Calculated properties

Q: What does r²SCAN+rVV10 give for the reaction O-SiH(NMe2)2* + MeOH → O-SiH(NMe2)(OMe)* + HNMe2 (co-reactant's ligand exchange; following O-H* + SiH(NMe2)3 → O-SiH(NMe2)2* + HNMe2; the grafted Si is bonded to one O of the surface) on α-cristobalite SiO2(101) with 4.9 single silanols per nm² (1.63 nm² cell) (remark: not checked against measurements)?
A: The pre-reaction adsorption energy (negative = energetically favorable) is -0.80 eV, the reaction energy with reactants and products at infinite separation is -0.44 eV, the reaction energy ΔE at the best site sampled, with reactants and products at infinite separation is -0.64 eV, the pre-desorption reaction energy E_rxn (vs. separated reactants) is -0.85 eV and the energy of desorption of the volatile reaction product is 0.42 eV.